Computed values

Sn₂CSi₅ (space group No. 111) by HISS => bulk modulus B0 99 GPa
Mo₂CuAl (space group No. 123), keeping the Ti₂CuAl lattice by PBEsol (remark: without LO-TO splitting) => ω_max(Γ) 353 cm-1
BaScAgTe₃ (space group No. 63) by r2SCAN => E_f -1.35 eV/atom
MgAl₂SnO₆ (space group No. 146), (0001)-plane biaxial strain: +1.5% by PBE0-1/3 => calculated minimum direct band gap 6.559 eV
Si₇Ge₉ (space group No. 156) by r²SCAN+SOC => V/N 21.5 Å³/atom
Cu3SbTe2S2 (space group Cmm2) by PBEsol => calculated VBM–CBM gap 0.00 eV
Cu₂GeTe₃ (space group No. 44) by MS-B86bl (remark: doubtful: it includes the strain energy of another functional's geometry) => E_f -0.08 eV/atom; vs experimental value: Cu2GeTe3 (phase not stated): formation enthalpy -92 kJ/mol (298 K, EMF)
CrB-type VB (space group No. 63), +2.4% biaxial strain in (100), no Poisson relaxation by HSE06 => calculated VBM–CBM gap 0.00 eV; vs experimental value: unstrained VB (Cmcm): band gap 0 eV (metallic, no gap)
Rb₂ThPbS₄ (space group No. 10) by r2SCAN => average distance between Rb and its 6 nearest neighbours 3.376 Å
Ga₂S₂Se (space group No. 44) by r2SCAN => cell length a 3.701 Å, b-axis length 11.45 Å, c lattice constant 5.401 Å, D_calc 4.101 g/cm³, average nearest-neighbor distance 2.327 Å
BaNaMg₂In₂ (space group No. 164) by LAK => D(E) averaged from about 0.2 eV below to about 0.2 eV above EF 0.577 states/eV per atom
In₇Al (space group No. 187) by LDA (remark: doubtful: it includes the strain energy of another functional's geometry) => E_f 0.07 eV/atom